Simulation summary

r²SCAN+rVV10 gives BaGdAuTe3 in Cmcm a number of electrons in occupied 5p states per Ba atom of 6.0, a centroid of the occupied Ba 5p PDOS (E_VBM = 0) of -13.76 eV, a number of electrons in occupied 5d states per Gd atom of 2.0, a number of electrons in occupied 4f states per Gd atom of 7.1, a centroid of the occupied Gd 4f PDOS (E_VBM = 0) of -5.67 eV and a number of electrons in occupied 5d states per Au atom of 9.8.

DFT (r2SCAN) predicts that Rb2Mg2HF5 in P4/mmm has a number of electrons in occupied 4p states per Rb atom of 6.0, a centroid of the occupied Rb 4p PDOS (E_VBM = 0) of -8.78 eV, a number of electrons in occupied 1s states per H atom of 1.7, a centroid of the occupied H 1s PDOS (E_VBM = 0) of -0.41 eV, a number of electrons in occupied 2p states per F atom of 5.8 and a centroid of the occupied F 2p PDOS (E_VBM = 0) of -3.56 eV.

r²SCAN+rVV10 predicts that C14H12F2N2O3 in P-1 has a number of electrons in occupied 2p states per C atom of 2.6, a centroid of the occupied C 2p PDOS (E_VBM = 0) of -5.07 eV, a number of electrons in occupied 1s states per H atom of 0.6, a centroid of the occupied H 1s PDOS (E_VBM = 0) of -6.38 eV, a number of electrons in occupied 2p states per O atom of 4.7 and a centroid of the occupied O 2p PDOS (E_VBM = 0) of -3.29 eV.

r²SCAN+rVV10 gives CaLa2I6 in C2/m a number of electrons in occupied 5d states per La atom of 2.1, a number of electrons in occupied 4f states per La atom of 0.2, a centroid of the occupied La 4f PDOS (E_VBM = 0) of -2.18 eV, a number of electrons in occupied 5p states per I atom of 5.4 and a centroid of the occupied I 5p PDOS (E_VBM = 0) of -3.81 eV.

DFT (r2SCAN) gives In3Ga8Sn in R3m a number of electrons in occupied 5s states per In atom of 1.4, an EF-referenced center of mass of the occupied In 5s partial DOS of -4.00 eV, a number of electrons in occupied 5p states per In atom of 1.5, an EF-referenced center of mass of the occupied In 5p partial DOS of -4.06 eV, a number of electrons in occupied 4s states per Ga atom of 1.3 and an EF-referenced center of mass of the occupied Ga 4s partial DOS of -5.29 eV.

DFT (r2SCAN) predicts that VNi3Zn2 in P4/mmm has a number of electrons in occupied 3d states per V atom of 4.0, an EF-referenced center of mass of the occupied V 3d partial DOS of -2.02 eV, a number of electrons in occupied 3d states per Ni atom of 9.0, an EF-referenced center of mass of the occupied Ni 3d partial DOS of -2.07 eV, a number of electrons in occupied 3d states per Zn atom of 10 and an EF-referenced center of mass of the occupied Zn 3d partial DOS of -7.54 eV.

r²SCAN+rVV10 predicts that C13H14N2 in P-1 has a number of electrons in occupied 2p states per C atom of 2.8, a centroid of the occupied C 2p PDOS (E_VBM = 0) of -5.24 eV, a number of electrons in occupied 1s states per H atom of 0.7, a centroid of the occupied H 1s PDOS (E_VBM = 0) of -5.97 eV, a number of electrons in occupied 2p states per N atom of 3.7 and a centroid of the occupied N 2p PDOS (E_VBM = 0) of -5.01 eV.

DFT (r2SCAN) predicts that Ba2RhTeO6 in R-3m has a number of electrons in occupied 5p states per Ba atom of 5.9, a centroid of the occupied Ba 5p PDOS (E_VBM = 0) of -13.03 eV, a number of electrons in occupied 4d states per Rh atom of 7.4, a centroid of the occupied Rh 4d PDOS (E_VBM = 0) of -2.84 eV, a number of electrons in occupied 5s states per Te atom of 1.0 and a centroid of the occupied Te 5s PDOS (E_VBM = 0) of -10.04 eV.

DFT (r2SCAN) predicts that Cu3Ag2Au3 in Immm has a number of electrons in occupied 3d states per Cu atom of 9.8, an EF-referenced center of mass of the occupied Cu 3d partial DOS of -2.45 eV, a number of electrons in occupied 4d states per Ag atom of 9.9, an EF-referenced center of mass of the occupied Ag 4d partial DOS of -4.86 eV, a number of electrons in occupied 5d states per Au atom of 9.8 and an EF-referenced center of mass of the occupied Au 5d partial DOS of -4.71 eV.

r²SCAN+U predicts that Sr2FeSnO6 in Fm-3m has a number of electrons in occupied 3d states per Fe atom of 5.6, an EF-referenced center of mass of the occupied Fe 3d partial DOS of -5.97 eV, a number of electrons in occupied 5s states per Sn atom of 0.6, an EF-referenced center of mass of the occupied Sn 5s partial DOS of -7.29 eV, a number of electrons in occupied 5p states per Sn atom of 0.9 and an EF-referenced center of mass of the occupied Sn 5p partial DOS of -4.42 eV.

DFT (r2SCAN) gives BaFeCd2H8 in P-3m1 a number of electrons in occupied 5p states per Ba atom of 6.0, a centroid of the occupied Ba 5p PDOS (E_VBM = 0) of -12.65 eV, a number of electrons in occupied 3d states per Fe atom of 7.3, a centroid of the occupied Fe 3d PDOS (E_VBM = 0) of -0.91 eV, a number of electrons in occupied 4d states per Cd atom of 10 and a centroid of the occupied Cd 4d PDOS (E_VBM = 0) of -8.15 eV.

DFT (r2SCAN) predicts that Zr2BBi in P63/mmc has a number of electrons in occupied 4d states per Zr atom of 3.0, an EF-referenced center of mass of the occupied Zr 4d partial DOS of -2.15 eV, a number of electrons in occupied 2p states per B atom of 2.6, an EF-referenced center of mass of the occupied B 2p partial DOS of -1.92 eV, a number of electrons in occupied 6s states per Bi atom of 1.7 and an EF-referenced center of mass of the occupied Bi 6s partial DOS of -11.41 eV.